Computed values

Nb2NiAl3 (P63/mmc, no. 194) by DFT (r2SCAN) (remark: metallic, and in good metals electrons carry most of the heat) -> electronic thermal conductivity by Wiedemann Franz at 300 K 42 W/(m K), bulk over shear modulus 1.41, longitudinal sound speed 7.36 km/s, transverse sound speed 4.44 km/s, mean sound speed 4.91 km/s, Debye temperature 596 K, minimum lattice thermal conductivity 1.5 W/(m K)
Mg4Pt2GaSi (P-6m2, no. 187) by DFT (r2SCAN) (remark: metallic, and in good metals electrons carry most of the heat) -> electronic thermal conductivity by Wiedemann Franz at 300 K 97 W/(m K), bulk over shear modulus 1.59, longitudinal sound speed 5.19 km/s, transverse sound speed 3.04 km/s, mean sound speed 3.37 km/s, Debye temperature 388 K, minimum lattice thermal conductivity 0.94 W/(m K)
YZr2B6 (P6/mmm) by DFT (r2SCAN) (remark: metallic, and in good metals electrons carry most of the heat) -> electronic thermal conductivity by Wiedemann Franz at 300 K 92 W/(m K), bulk over shear modulus 1.01, longitudinal sound speed 9.33 km/s, transverse sound speed 6.09 km/s, mean sound speed 6.68 km/s, Debye temperature 898 K, minimum lattice thermal conductivity 2.4 W/(m K)
MgGe2 (R-3m, no. 166) by DFT (r2SCAN) (remark: metallic, and in good metals electrons carry most of the heat) -> electronic thermal conductivity by Wiedemann Franz at 300 K (PBEsol) 20 W/(m K), bulk over shear modulus 1.85, longitudinal sound speed 4.74 km/s, transverse sound speed 2.66 km/s, mean sound speed 2.96 km/s, Debye temperature 321 K, minimum lattice thermal conductivity 0.74 W/(m K)
Zr4C3N (Pm-3m, no. 221) by DFT (r2SCAN) (remark: metallic, and in good metals electrons carry most of the heat) -> electronic thermal conductivity by Wiedemann Franz at 300 K 42 W/(m K), bulk over shear modulus 1.31, longitudinal sound speed 8.50 km/s, transverse sound speed 5.23 km/s, mean sound speed 5.77 km/s, Debye temperature 735 K, minimum lattice thermal conductivity 1.9 W/(m K)
Y2AgSn (Amm2, no. 38) by DFT (r2SCAN) (remark: metallic, and in good metals electrons carry most of the heat) -> electronic thermal conductivity by Wiedemann Franz at 300 K 17 W/(m K), bulk over shear modulus 1.80, longitudinal sound speed 4.34 km/s, transverse sound speed 2.45 km/s, mean sound speed 2.73 km/s, Debye temperature 272 K, minimum lattice thermal conductivity 0.58 W/(m K)
PrPtSn (Pnma, no. 62) by DFT (r2SCAN) (remark: metallic, and in good metals electrons carry most of the heat) -> electronic thermal conductivity by Wiedemann Franz at 300 K 14 W/(m K), bulk over shear modulus 2.39, longitudinal sound speed 3.93 km/s, transverse sound speed 2.04 km/s, mean sound speed 2.28 km/s, Debye temperature 237 K, minimum lattice thermal conductivity 0.54 W/(m K)
SrCuAg (P-6m2, no. 187) by DFT (r2SCAN) (remark: metallic, and in good metals electrons carry most of the heat) -> electronic thermal conductivity by Wiedemann Franz at 300 K 86 W/(m K), bulk over shear modulus 2.35, longitudinal sound speed 3.53 km/s, transverse sound speed 1.84 km/s, mean sound speed 2.06 km/s, Debye temperature 211 K, minimum lattice thermal conductivity 0.48 W/(m K)
Rh2ZnB2 (I4/mmm) by DFT (r2SCAN) (remark: metallic, and in good metals electrons carry most of the heat) -> electronic thermal conductivity by Wiedemann Franz at 300 K 63 W/(m K), bulk over shear modulus 2.09, longitudinal sound speed 6.26 km/s, transverse sound speed 3.38 km/s, mean sound speed 3.78 km/s, Debye temperature 508 K, minimum lattice thermal conductivity 1.5 W/(m K)
CaPdGa2Ge (I4mm) by DFT (r2SCAN) (remark: metallic, and in good metals electrons carry most of the heat) -> electronic thermal conductivity by Wiedemann Franz at 300 K 42 W/(m K), bulk over shear modulus 2.38, longitudinal sound speed 4.49 km/s, transverse sound speed 2.33 km/s, mean sound speed 2.61 km/s, Debye temperature 291 K, minimum lattice thermal conductivity 0.71 W/(m K)
ZrAl2Si (I-4m2, no. 119) by DFT (r2SCAN) (remark: metallic, and in good metals electrons carry most of the heat) -> electronic thermal conductivity by Wiedemann Franz at 300 K 22 W/(m K), bulk over shear modulus 1.28, longitudinal sound speed 7.37 km/s, transverse sound speed 4.55 km/s, mean sound speed 5.02 km/s, Debye temperature 588 K, minimum lattice thermal conductivity 1.4 W/(m K)
MgNiPdIn (F-43m, no. 216) by DFT (r2SCAN) (remark: metallic, and in good metals electrons carry most of the heat) -> electronic thermal conductivity by Wiedemann Franz at 300 K 100 W/(m K), bulk over shear modulus 3.41, longitudinal sound speed 4.56 km/s, transverse sound speed 2.09 km/s, mean sound speed 2.36 km/s, Debye temperature 282 K, minimum lattice thermal conductivity 0.78 W/(m K)
Mg3ZrIr4 (P4/mmm, no. 123) by DFT (r2SCAN) (remark: metallic, and in good metals electrons carry most of the heat) -> electronic thermal conductivity by Wiedemann Franz at 300 K 160 W/(m K), bulk over shear modulus 1.98, longitudinal sound speed 4.81 km/s, transverse sound speed 2.64 km/s, mean sound speed 2.95 km/s, Debye temperature 352 K, minimum lattice thermal conductivity 0.91 W/(m K)
Zr4CuP (P4/mcc, no. 124) by DFT (r2SCAN) (remark: metallic, and in good metals electrons carry most of the heat) -> electronic thermal conductivity by Wiedemann Franz at 300 K 11 W/(m K), bulk over shear modulus 2.52, longitudinal sound speed 5.36 km/s, transverse sound speed 2.73 km/s, mean sound speed 3.06 km/s, Debye temperature 343 K, minimum lattice thermal conductivity 0.85 W/(m K)
Co2FeGa (P4/mmm, no. 123) by DFT (r2SCAN) (remark: metallic, and in good metals electrons carry most of the heat) -> electronic thermal conductivity by Wiedemann Franz at 300 K (PBEsol) 67 W/(m K), bulk over shear modulus 1.77, longitudinal sound speed 6.11 km/s, transverse sound speed 3.47 km/s, mean sound speed 3.86 km/s, Debye temperature 507 K, minimum lattice thermal conductivity 1.4 W/(m K)
Hf2Pd3Cu (P4mm, no. 99) by DFT (r2SCAN) (remark: metallic, and in good metals electrons carry most of the heat) -> electronic thermal conductivity by Wiedemann Franz at 300 K 72 W/(m K), bulk over shear modulus 2.58, longitudinal sound speed 4.52 km/s, transverse sound speed 2.28 km/s, mean sound speed 2.56 km/s, Debye temperature 300 K, minimum lattice thermal conductivity 0.78 W/(m K)
MnSn (P6/mmm, no. 191) by DFT (r2SCAN) (remark: metallic, and in good metals electrons carry most of the heat) -> electronic thermal conductivity by Wiedemann Franz at 300 K (PBEsol) 9.5 W/(m K), bulk over shear modulus 1.31, longitudinal sound speed 4.21 km/s, transverse sound speed 2.59 km/s, mean sound speed 2.86 km/s, Debye temperature 313 K, minimum lattice thermal conductivity 0.71 W/(m K)
TiTaWMo (F-43m, no. 216) by DFT (r2SCAN) (remark: metallic, and in good metals electrons carry most of the heat) -> electronic thermal conductivity by Wiedemann Franz at 300 K 54 W/(m K), bulk over shear modulus 3.99, longitudinal sound speed 4.73 km/s, transverse sound speed 2.05 km/s, mean sound speed 2.32 km/s, Debye temperature 272 K, minimum lattice thermal conductivity 0.77 W/(m K)
HfCuGa2 (P4/mmm, no. 123) by DFT (r2SCAN) (remark: metallic, and in good metals electrons carry most of the heat) -> electronic thermal conductivity by Wiedemann Franz at 300 K 51 W/(m K), bulk over shear modulus 1.74, longitudinal sound speed 4.72 km/s, transverse sound speed 2.69 km/s, mean sound speed 2.99 km/s, Debye temperature 356 K, minimum lattice thermal conductivity 0.90 W/(m K)
Mg2ZrCu (I4/mmm, no. 139) by DFT (r2SCAN) (remark: metallic, and in good metals electrons carry most of the heat) -> electronic thermal conductivity by Wiedemann Franz at 300 K 20 W/(m K), bulk over shear modulus 1.79, longitudinal sound speed 5.32 km/s, transverse sound speed 3.01 km/s, mean sound speed 3.34 km/s, Debye temperature 372 K, minimum lattice thermal conductivity 0.88 W/(m K)
HfTiCu (P4/nmm, no. 129) by DFT (r2SCAN) (remark: metallic, and in good metals electrons carry most of the heat) -> electronic thermal conductivity by Wiedemann Franz at 300 K 22 W/(m K), bulk over shear modulus 2.16, longitudinal sound speed 4.69 km/s, transverse sound speed 2.51 km/s, mean sound speed 2.80 km/s, Debye temperature 325 K, minimum lattice thermal conductivity 0.82 W/(m K)
Fe5B3 (I4/mcm) by DFT (r2SCAN) (remark: metallic, and in good metals electrons carry most of the heat) -> electronic thermal conductivity by Wiedemann Franz at 300 K (PBEsol) 16 W/(m K), bulk over shear modulus 1.52, longitudinal sound speed 7.68 km/s, transverse sound speed 4.54 km/s, mean sound speed 5.03 km/s, Debye temperature 722 K, minimum lattice thermal conductivity 2.2 W/(m K)
MgNi3Si6 (R-3m) by DFT (r2SCAN) (remark: metallic, and in good metals electrons carry most of the heat) -> electronic thermal conductivity by Wiedemann Franz at 300 K 78 W/(m K), bulk over shear modulus 1.87, longitudinal sound speed 7.21 km/s, transverse sound speed 4.03 km/s, mean sound speed 4.48 km/s, Debye temperature 552 K, minimum lattice thermal conductivity 1.5 W/(m K)
MoRu7 (P-6m2, no. 187) by DFT (r2SCAN) (remark: metallic, and in good metals electrons carry most of the heat) -> electronic thermal conductivity by Wiedemann Franz at 300 K 56 W/(m K), bulk over shear modulus 1.68, longitudinal sound speed 6.97 km/s, transverse sound speed 4.02 km/s, mean sound speed 4.46 km/s, Debye temperature 554 K, minimum lattice thermal conductivity 1.5 W/(m K)